Calculated properties

Task: estimate the DD-PBE0 on HSE06 geometries result for the Zr_Hf–N_i complex in monoclinic HfO2 (P21/c) (charge +2, spin 1/2, about C1 symmetry, nucleus: Zr with 7 O at 2.07 to 2.29 Å and 1 N at 2.40 Å, part of the defect, 2.4 Å from the atom with the most spin) (remark: the isotropic part lacks core polarization).
Answer: axial ⁹¹Zr hyperfine coupling b (A∥ = a + 2b) 0.54 MHz

Task: estimate the r²SCAN on HSE06 geometries result for Ge on Al's site next to Zr on Al's site in wurtzite AlN (P63mc) (charge +1, spin 1/2, about Cs symmetry, nucleus: Zr with 5 N at 2.04 to 2.71 Å, part of the defect and with the most spin) (remark: hardly checked against measurements for such a metal; this charge is never the stable one; the orbital term is left out, and may be large; the isotropic part lacks core polarization; in a test radical the isotropic part was over 25% off the all-electron value).
Answer: axial ⁹¹Zr hyperfine coupling b (A∥ = a + 2b) 17.9 MHz

Q: What does r²SCAN on HSE06 geometries give for the Al_Zr–Al_Zr complex in monoclinic O2Zr (charge -1, spin 1/2, about C1 symmetry, nucleus: Zr with 7 O at 2.09 to 2.25 Å, 3.42 Å from the atom with the most spin) (remark: this charge is never the stable one; the isotropic part lacks core polarization; in a test radical the isotropic part was over 25% off the all-electron value)?
A: The axial ⁹¹Zr hyperfine coupling b (A∥ = a + 2b) is -0.16 MHz.

Task: estimate the r²SCAN on HSE06 geometries result for the C_O–Zr_Al complex in alpha-Al2O3 (charge 0, spin 1/2, about C1 symmetry, nucleus: Zr with 5 O at 2.00 to 2.18 Å and 1 C at 2.04 Å, part of the defect, 2.04 Å from the atom with the most spin) (remark: the isotropic part lacks core polarization; in a test radical the isotropic part was over 25% off the all-electron value).
Answer: axial ⁹¹Zr hyperfine coupling b (A∥ = a + 2b) -24.8 MHz

Task: estimate the r²SCAN on HSE06 geometries result for the F_O–N_O complex in zircon (O4SiZr) (charge +1, spin 1/2, about Cs symmetry, nucleus: Zr with 6 O at 2.07 to 2.25 Å, 1 N at 2.22 Å and 1 F at 2.61 Å, 2.22 Å from the atom with the most spin) (remark: the isotropic part lacks core polarization; in a test radical the isotropic part was over 25% off the all-electron value).
Answer: axial ⁹¹Zr hyperfine coupling b (A∥ = a + 2b) 1.16 MHz

Q: What does DD-PBE0 on HSE06 geometries give for the Zr_Si–Zr_Si complex in alpha-quartz O2Si (P3221) (charge +1, spin 1/2, about C1 symmetry, nucleus: Zr with 6 O at 1.90 to 2.83 Å, part of the defect, 2.17 Å from the atom with the most spin) (remark: the isotropic part lacks core polarization)?
A: The axial ⁹¹Zr hyperfine coupling b (A∥ = a + 2b) is -0.26 MHz.

Q: What does r²SCAN on HSE06 geometries give for the W_Hf–V_Hf complex in HfO4Zr (Pc) (polar orthorhombic phase, Hf and Zr in alternate (001) planes, charge -3, spin 1/2, about C1 symmetry, nucleus: Zr with 7 O at 1.94 to 2.46 Å, 3.87 Å from the atom with the most spin) (remark: hardly checked against measurements for such a metal; the isotropic part lacks core polarization; in a test radical the isotropic part was over 25% off the all-electron value)?
A: The axial ⁹¹Zr hyperfine coupling b (A∥ = a + 2b) is -0.61 MHz.